Computed values

CuTa2O6 (P42/mnm) by DFT (r2SCAN) => computed min. direct gap 0.53 eV
HfZrSb (No. 129), (001) face by DFT (r2SCAN) => surface formation energy 1.55 J m-2
Er$_{2}$Fe$_{3}$Al (No. 166), (10$\bar{1}$1) face by DFT (r2SCAN) => surface formation energy 1.72 J m-2
LiAlTe$_{2}$ (No. 122) by fully quasi-harmonic phonons in HSE06 (with r²SCAN's k-mesh correction) => HSE06 fully quasi-harmonic mean linear CTE at 300 K 12.0 ×10⁻⁶ K⁻¹
AgMgInSe3 (Cm) by r²SCAN with independent particles and HSE06's gap, at long wavelengths => static birefringence Δn (IPA) 0.034, static refractive index in the independent-particle approximation 2.46
delafossite AgGaO$_{2}$ (No. 166) by HSE06, on the structure from r²SCANh, of the electrons alone, at long wavelengths => n$_{HSE06}$ 2.252, Δn (HSE06) 0.094
TmCo3Be2 (P6/mmm) by r²SCAN, harmonic => maximum phonon frequency (r2SCAN) 574 1/cm, r2SCAN minimum phonon frequency ω$_{min}$ over cell-doubling modes (< 0 if imaginary) 53 1/cm, first phonon band gap edge ratio from r2SCAN (upper/lower, 1 when there is no gap) 1.2, r2SCAN harmonic volumetric specific heat at 298 K 2.866 MJ/(m³·K)
double perovskite BiBr6Cs2Na, (100) slab by r²SCAN+rVV10 => surface formation energy 0.27 J m-2
L12 Fe$_{3}$Ga (No. 221), (111) face by DFT (r2SCAN) => vacuum work function 4.74 eV
BaHgSn (No. 194) by DFT (PBEsol) => bulk elastic modulus 36 GPa
Cs3Bi (Fm-3m) by hybrid DFT (HSE06) => computed energy gap 0.96 eV [observed: band gap = 0.55 eV (β)]
cubic CaZrF$_{6}$ by a model fitted to full electron-phonon transport (PBEsol, on bands fitted to HSE06's, with spin-orbit coupling) => optimised power factor S²σ for hole doping (directional mean, model calibrated on full matrix elements) 2.8 μW/(cm K²)
AlB2-type YB2 (P6/mmm) by DFT (r2SCAN) => magnetic moment 0.00 μB per atom
Na$_{5}$Zr$_{2}$F$_{13}$ (No. 12) by DFT (r2SCAN) => shear modulus G 24 GPa, elastic modulus 61 GPa
ordered AlSe$_{0.75}$S$_{0.25}$ (No. 186) by r²SCAN+rVV10 => shear modulus G 19 GPa, elastic modulus 48 GPa
Ca2PdH4 (Pnma) by HSEsol => computed energy gap 2.43 eV